formula & case & method & remark & ¹⁷O quadrupolar coupling constant C_Q [MHz] \\
\hline
amorphous InGaZnO₄ generated with a cooling rate of 3 K/ps & O atom (bonded to 2 In and 2 Zn; 3.26 Å from the defect) at an O vacancy (charge +2; the missing O was bonded to 2 Ga and 2 Zn; nearest metals Ga at 2.1 Å, Zn at 2.2 Å, Zn at 2.3 Å, Ga at 2.3 Å and In at 3.4 Å) & LAK on r2SCAN geometries & such values missed their lab check; a learned potential made the glass; the sign means little, as η is near 1 & 2.03 \\